Computed values

| Crystal | Space group | Case | Method | Remark | Result | measured |
|---|---|---|---|---|---|---|
| NaAg$_8$Al$_4$(111) | I4/mmm | - | r2SCAN meta-GGA | - | surface energy γ 0.99 J/m² | - |
| AgGaTeSe | Cc | - | r²SCAN+rVV10 | - | net magnetic moment μ 0.00 μB per atom | - |
| Ca$_5$As$_3$ | P6$_3$/mcm | - | r2SCAN meta-GGA | - | ω$_{max}$(Γ) without LO-TO splitting 268 cm⁻¹; min. optical phonon freq. -23 cm⁻¹ | - |
| TlAlF$_4$ | P4/mmm | - | DD-RSH-CAM with spin-orbit coupling | - | theoretical E$_{gap}$ 6.99 eV | - |
| Na$_3$CuO$_2$ | Ibam | temperature: 300 | r2SCAN meta-GGA | - | lattice thermal conductivity along the most conductive direction at room temperature (BTE, r2SCAN) 4.26 W/m-K; r2SCAN-BTE orientationally averaged lattice thermal conductivity at room temperature in the isotopically pure limit 3.85 W/m-K; 4-phonon to total scattering rate ratio for heat-carrying modes (phonon BTE, r2SCAN, 300 K) 9.8 %; MFP below which phonons contribute 50% of κ$_{lat}$ at room temperature (r²SCAN, BTE) 17.7 nm; κ$_{lat}$ along the a axis at room temperature from the phonon Boltzmann equation in r2SCAN 4.26 W/m-K; lattice thermal cond. κ$_{latt}$ ∥ b (T = 300 K, r2SCAN, Boltzmann eq.) 3.55 W/m-K | - |
| SrMgPt(001) | Pnma | - | r2SCAN meta-GGA | - | surface energy γ 0.81 J/m² | - |
| Mn$_2$CoAl$_2$B$_2$(150) | Cmmm | - | r2SCAN meta-GGA | - | surface energy γ 2.42 J/m² | - |
| BaAl | R-3m | - | optB86b-vdW | - | crystallographic density D$_x$ 3.39 g cm⁻³; formation energy with respect to competing phases 50 meV/atom; total DOS at the Fermi energy 0.48 per eV per atom | BaAl (phase not stated): density = 3.924 g/cm³ (X-ray density) |
| Ru$_2$Sn$_3$ | Pbcn | - | r2SCAN meta-GGA | without scattering by electrons | κ$_{lat}$ along the a axis at room temperature from the phonon Boltzmann equation in r2SCAN 1.70 W/m-K; lattice thermal cond. κ$_{latt}$ ∥ b (T = 300 K, r2SCAN, Boltzmann eq.) 1.37 W/m-K; κ$_L$ along c at room temperature (r2SCAN-BTE) 2.13 W/m-K; r2SCAN-BTE orientationally averaged lattice thermal conductivity at room temperature in the isotopically pure limit 1.76 W/m-K; lattice thermal conductivity along the most conductive direction at room temperature (BTE, r2SCAN) 2.13 W/m-K | - |
| bixbyite In$_2$O$_3$ | Ia-3 | - | r²SCANh, of the electrons alone, at long wavelengths | - | refractive index anisotropy (Δn) 0.000; refr. index 2.014 | refractive index = 1.95 (at 1250 nm) |
| ScMgMo | P4/nmm | - | r2SCAN meta-GGA | - | phonon-limited resistivity at room temperature along the most conductive direction (r2SCAN, with any spin-orbit correction) 16.99 μΩ-cm | - |
| γ-Ge$_3$N$_4$ | - | - | G0W0 from r²SCAN (with r²SCAN's spin-orbit coupling added) | - | theoretical G0W0+SOC direct band gap 3.63 eV; theoretical direct QP gap minus fundamental QP gap (G_0W_0, SOC included) 0.06 eV | - |